Calculated properties

According to r²SCAN, an O atom (bonded to 2 In and 1 Ga; 2.50 Å from the defect) at an O vacancy holding two H (charge +2; as one H on metal and a hydroxyl; the missing O was bonded to 2 In and 2 Ga; nearest metals Ga at 1.8 Å, In at 2.0 Å, Ga at 2.4 Å, In at 2.6 Å and In at 3.7 Å) in amorphous InGaZnO4 (cooled at 270 K/ps) (remark: not checked against measurements; a learned potential made the glass; without the cell's charged background, about 0.2 eV higher per unit of positive charge; with the core hole its sign may differ) has an O 1s binding energy shift in the initial-state approximation, relative to the O mean in the pristine film of -0.18 eV and an initial-state O 1s core-level shift (CLS) from the same atom's binding energy in the pristine structure of 0.18 eV.